Calculated properties

| formula | symmetry | method | result | measured |
|---|---|---|---|---|
| FeSi | Pm-3m | r2SCAN | density 6.87 g/cc; energy above the convex hull of competing phases 7 meV/atom; cohesive energy 4.94 eV/atom; density of states at the Fermi level 0.13 per eV per atom | FeSi (P213): density = 6.1 g/cm³ |
| Sc2GeSe5 | Pmm2 | r2SCAN+rVV10 | density 4.73 g/cc; energy above the convex hull of competing phases 40 meV/atom; cohesive energy 4.56 eV/atom | - |
| CuMoTe2S6 | P1 | r2SCAN+rVV10 | density 4.13 g/cc; energy above the convex hull of competing phases 49 meV/atom; cohesive energy 3.67 eV/atom; density of states at the Fermi level 0.15 per eV per atom | - |
| SrIn2GeO6 | Ibca | r2SCAN | density 6.02 g/cc; energy above the convex hull of competing phases 89 meV/atom; cohesive energy 4.87 eV/atom | - |
| ZrRu2O7 (zirconium ruthenium oxide) | C2/c, no. 15 | r2SCAN+rVV10 | density 6.00 g/cc; energy above the convex hull of competing phases 62 meV/atom; cohesive energy 5.76 eV/atom | - |
| Ta2MoO7 (tantalum molybdenum oxide) | Pnna, no. 52 | r2SCAN+U+rVV10 | density 8.03 g/cc; energy above the convex hull of competing phases 37 meV/atom | - |
| MgNiZrO4 | P2/c | r2SCAN+U | density 5.26 g/cc; energy above the convex hull of competing phases 45 meV/atom | - |
| LaMgTiN3 | Cmcm | r2SCAN | density 5.35 g/cc; cohesive energy 5.54 eV/atom | - |
| In2UO6 (indium uranium oxide) | P321, no. 150 | r2SCAN+rVV10 | density 7.82 g/cc; energy above the convex hull of competing phases 42 meV/atom; cohesive energy 5.61 eV/atom | - |
| Ag5S3 (silver sulfide) | P2_1/c, no. 14 | r2SCAN+rVV10 | density 6.84 g/cc; energy above the convex hull of competing phases 29 meV/atom; cohesive energy 3.21 eV/atom | - |
| GeBPO5 | Pmmn | r2SCAN+rVV10 | density 2.71 g/cc; energy above the convex hull of competing phases 278 meV/atom; cohesive energy 5.49 eV/atom | - |
| Ag22Cd14Zn8S9 (silver cadmium zinc sulfide) | P-4m2, no. 115 | r2SCAN | density 7.74 g/cc; energy above the convex hull of competing phases 38 meV/atom; cohesive energy 2.53 eV/atom; density of states at the Fermi level 0.18 per eV per atom | - |
| Te3SeO12 | R-3 | r2SCAN+rVV10 | density 6.27 g/cc; energy above the convex hull of competing phases 82 meV/atom; cohesive energy 3.60 eV/atom | - |
| Ba2GaSe3 | C2/m | r2SCAN | density 4.64 g/cc; energy above the convex hull of competing phases 50 meV/atom; cohesive energy 4.19 eV/atom | - |
| ScAs3S6 | C2/m, no. 12 | r2SCAN+rVV10 | density 3.31 g/cc; energy above the convex hull of competing phases 85 meV/atom; cohesive energy 3.78 eV/atom | - |
| TiSeF8 | P2_1/c, no. 14 | r2SCAN+rVV10 | density 3.38 g/cc; energy above the convex hull of competing phases -8 meV/atom; cohesive energy 4.22 eV/atom | - |
| SmPtGeBr7 | P-1, no. 2 | r2SCAN+rVV10 | density 5.07 g/cc; energy above the convex hull of competing phases 50 meV/atom | - |
| Ni3AgAs3 (nickel silver arsenide) | P2/m, no. 10 | r2SCAN+rVV10 | density 8.25 g/cc; energy above the convex hull of competing phases 45 meV/atom; cohesive energy 4.09 eV/atom; density of states at the Fermi level 0.42 per eV per atom | - |
| SrCa5Mn2As2F10 | R-3m, no. 166 | r2SCAN+U | density 3.74 g/cc; energy above the convex hull of competing phases 81 meV/atom | - |
| KCu3O4 (potassium copper oxide) | C2/m, no. 12 | r2SCAN | density 3.82 g/cc; energy above the convex hull of competing phases 131 meV/atom; cohesive energy 3.82 eV/atom | - |
| Y2CoTi2N5 (yttrium cobalt titanium nitride) | C2/c, no. 15 | r2SCAN | density 5.90 g/cc; energy above the convex hull of competing phases 40 meV/atom; cohesive energy 6.18 eV/atom; density of states at the Fermi level 0.06 per eV per atom | - |
| BaYCuO3 (barium yttrium copper oxide) | C2/c, no. 15 | r2SCAN | density 5.20 g/cc; energy above the convex hull of competing phases 72 meV/atom; cohesive energy 5.74 eV/atom | - |
| Pt3P4 (platinum phosphide) | P-1, no. 2 | r2SCAN+rVV10 | density 10.65 g/cc; energy above the convex hull of competing phases 68 meV/atom; cohesive energy 5.29 eV/atom; density of states at the Fermi level 0.17 per eV per atom | - |
| intermetallic La2CoGa6 | Fm-3m, no. 225 | r2SCAN | density 7.15 g/cc; energy above the convex hull of competing phases 69 meV/atom; cohesive energy 3.85 eV/atom; density of states at the Fermi level 0.34 per eV per atom | - |
| ThTe2 (thorium telluride) | P-3m1, no. 164 | r2SCAN+rVV10 | density 6.74 g/cc; energy above the convex hull of competing phases 79 meV/atom; cohesive energy 5.13 eV/atom | - |
| Be15SiB2C6 | Imm2 | r2SCAN | density 2.47 g/cc; energy above the convex hull of competing phases 65 meV/atom; cohesive energy 5.16 eV/atom | - |
| Nb8V3N12 (niobium vanadium nitride) | P-31m, no. 162 | r2SCAN | density 7.33 g/cc; energy above the convex hull of competing phases 32 meV/atom; cohesive energy 6.63 eV/atom; density of states at the Fermi level 0.27 per eV per atom | - |
| RuNb2O6 (ruthenium niobium oxide) | Pbcn, no. 60 | r2SCAN | density 6.28 g/cc; energy above the convex hull of competing phases 6 meV/atom; cohesive energy 6.46 eV/atom | - |
| PbZr3O2 | P-4m2 | r2SCAN+rVV10 | density 8.32 g/cc; energy above the convex hull of competing phases 121 meV/atom; cohesive energy 6.45 eV/atom; density of states at the Fermi level 0.23 per eV per atom | - |
| intermetallic ScMo2 | P4/nmm, no. 129 | r2SCAN | density 7.23 g/cc; cohesive energy 5.08 eV/atom; density of states at the Fermi level 0.548 per eV per atom | - |
| intermetallic SrMg3In | C2/m, no. 12 | r2SCAN | density 3.25 g/cc; energy above the convex hull of competing phases 52 meV/atom; cohesive energy 2.07 eV/atom; density of states at the Fermi level 0.32 per eV per atom | - |
| Mn2Te2Se | C2/m, no. 12 | r2SCAN+rVV10 | density 6.17 g/cc; energy above the convex hull of competing phases 57 meV/atom; density of states at the Fermi level 0.28 per eV per atom | - |